DFT results

r2SCAN with half a core hole run on amorphous indium gallium zinc oxide with an atomic ratio of In:Ga:Zn = 2:3:1, O atom (neighbours Ga at 1.82 Å (which has 5 O), Ga at 1.86 Å (5 O), In at 2.07 Å (5 O); 3.01 Å from the defect) at an O vacancy (charge 0; the missing O was bonded to 1 In and 2 Ga; nearest metals Ga at 1.6 Å, Ga at 1.6 Å, In at 2.3 Å, Ga at 3.5 Å and Ga at 3.8 Å), 1 eV broadening, energy scale calibrated to ZnO's measured peak (remark: not checked against measurements; a learned potential made the glass) finished: peak cross-section of the O K-edge absorption (1st of 3 peaks) = 0.75 Mb, peak cross-section of the O K-edge absorption (2nd of 3 peaks) = 0.93 Mb, peak cross-section of the O K-edge absorption (3rd of 3 peaks) = 0.87 Mb
LAK with a full core hole on r2SCAN geometries run on amorphous ternary oxide containing indium and zinc in a mole ratio of 5 to 1, O atom (neighbours In at 2.01 Å (which has 5 O), In at 2.08 Å (5 O), In at 2.09 Å (6 O)), defect-free, quenched sample 1, 1 eV broadening, energy scale calibrated to ZnO's measured peak (remark: not checked against measurements; a learned potential made the glass) finished: peak cross-section of the O K-edge absorption (1st of 3 peaks) = 1.05 Mb, peak cross-section of the O K-edge absorption (2nd of 3 peaks) = 0.84 Mb, peak cross-section of the O K-edge absorption (3rd of 3 peaks) = 0.46 Mb